CoCuMo2 (space group Pmm2)
functional: AM05
calculated band gap: 0.0 eV

CuNiSn4 (space group P4/mmm)
functional: LDA
calculated band gap: 0.0 eV

Co6NiPt (space group P4/mmm), superlattice with a 1 + 1 repeat
functional: HSE12
calculated band gap: 0.0 eV

N2SnSr (space group I-42d)
functional: r2SCAN
calculated band gap: 1.6 eV

Hf3PdPtZr3 (space group R3), superlattice with a 1 + 1 repeat
functional: HSE06
calculated band gap: 0.0 eV

CdHgC2N4 (space group P-3m1), 3 + 3 superlattice
functional: DD-PBE0+SOC
calculated band gap: 2.4 eV

Ge2Nb2Ru3 (space group R3m)
functional: TM
calculated band gap: 0.2 eV

MnRuAs2P2 (space group P2/m), 1 + 1 superlattice
functional: MS-PBEl
calculated band gap: 0.0 eV